Calculated properties

* methylated amorphous SiO2 (a model of SiOCH), with 2.8 Si-CH3 and 1.4 OH per nm², reaction [CH3O3S]* + Ru(EtCp)2 → EtCp* + [CH3O3S]Ru(EtCp) (Ru(EtCp)2 = bis(ethylcyclopentadienyl)ruthenium) at a full inhibitor layer of methanesulfonic acid (bound by MeSO3H + OH* → CH3SO3* + H2O; 0.7 per nm²), 1.45 nm² cell, gas at 10 Pa: transition-state theory on optB88-vdW//r²SCAN+rVV10 (remark: not checked against measurements; a higher saddle may lie on the way; from a constrained structure, not a true saddle; one patch of a glass that a learned potential made; the slab may have a lower form; with estimated vibrations) log10 of the net rate per site in s⁻¹ at 150 °C, ignoring competing reactions -37.5, log10 of the net rate per site in s⁻¹ at 250 °C, ignoring competing reactions -30.5, log10 of the net rate per site in s⁻¹ at 350 °C, ignoring competing reactions -25.8